{"compound": "MgCd2O3", "space_group": "Cc", "system": "(010) surface, 15.6 Å film", "method": "DFT-PBEsol", "IP [eV]": 5.68}
{"compound": "ZnO (zinc(II) oxide)", "space_group": "I4/m, no. 87", "system": "(110) face, 17.4 Å film", "method": "vdW-DF2", "IP [eV]": 6.25, "measured": "ZnO (P63mc): ionisation energy = 7.3 eV (n-type, photoelectric emission)"}
{"compound": "NaMgSb", "space_group": "P4/nmm", "system": "(100) surface, 11.5 Å film", "method": "DFT-PBEsol", "IP [eV]": 4.18}
{"compound": "CdMgTe5Zn3", "system": "thin film exposing the (010) face, about 9 Å thick (on the ordered crystal's own axes)", "method": "optPBE-vdW", "IP [eV]": 5.48}
{"compound": "SrHI", "system": "sheet", "method": "r²SCAN+rVV10", "IP [eV]": 6.80}
{"compound": "Bi4GeSnTe8", "system": "Sb atom occupying a Bi lattice site (site 1 of 2) in a sheet, 12.5% Sb", "method": "DFT (r2SCAN)", "IP [eV]": 5.08}
{"compound": "AsGa5P2Sb2(010) surface", "space_group": "Imm2, no. 44", "system": "8.1 Å film", "method": "SG4", "IP [eV]": 4.52}
{"compound": "Cd5HgTe6", "space_group": "C2", "system": "(100) surface, 20.7 Å film", "method": "DFT (r2SCAN)", "IP [eV]": 5.37}
{"compound": "AlAsGa2Te3(010) surface", "space_group": "Cm, no. 8", "system": "10.2 Å film", "method": "DFT (r2SCAN)", "IP [eV]": 5.01}
{"compound": "TiS2", "space_group": "R3m", "system": "sheet, 1 layer", "method": "rev-vdW-DF2", "IP [eV]": 6.95}
{"compound": "Al2MgSe4", "space_group": "R-3m, no. 166", "system": "freestanding sheet, 2 layers", "method": "rVV10", "IP [eV]": 5.10}
{"compound": "delta-lithium aluminum oxide(110) surface", "system": "9.6 Å film", "method": "DFT (r2SCAN)", "IP [eV]": 5.90}
{"compound": "BrMgSbSe2(100) surface", "space_group": "C2/m, no. 12", "system": "13.0 Å film", "method": "hybrid DFT (HSE06)", "IP [eV]": 5.87}
{"compound": "AtLaO", "system": "S atom occupying an O lattice site in a sheet, 1 in 8", "method": "HSE12", "IP [eV]": 6.69}
{"compound": "As3Ga3In2Sb2(100) surface", "space_group": "Imm2, no. 44", "system": "6.3 Å film", "method": "DFT-PBEsol", "IP [eV]": 4.76}
{"compound": "NbRbS3(010) surface", "space_group": "Cmc2_1, no. 36", "system": "12.2 Å film", "method": "DFT (r2SCAN)", "IP [eV]": 4.72}